Computed values

Crystal & Space group & System & Method & Remark & Result \\
\hline
HfZr$_2$O$_6$ & #164 & - & PBE & doubtful: it includes the strain energy of another functional's geometry & energy of formation -3.38 eV/atom \\
CuIn$_2$GeO$_6$ & #187 & - & MACE-MPA-0 (machine-learned potential) & without LO-TO splitting & top optical phonon 689 cm-1 \\
ordered Zn$_{0.25}$Cd$_{0.25}$Hg$_{0.5}$S$_{0.5}$Te$_{0.5}$ & #156 & +2% (0001) biaxial strain & LDA & - & strain normal to the (0001) plane -1.512 % \\
Zr$_5$SiN$_8$ & #216 & - & LDA & - & energy of formation -1.92 eV/atom \\
NaLaZr2O6 & Fm-3m & - & PBEsol & - & energy relative to the Cm structure 108.0 meV/atom \\
CoSBr & Pmmn & - & optB88-vdW & - & density of states at the Fermi level 0.204 states/eV per atom \\
C (carbon) & - & 2D form, ε$_{biax}$ = +3.2% in plane & PBE & doubtful & work function 4.51 eV \\
AgCuIn$_4$ & #97 & -3% (110) biaxial strain & PBEsol & - & calculated band gap 0.00 eV \\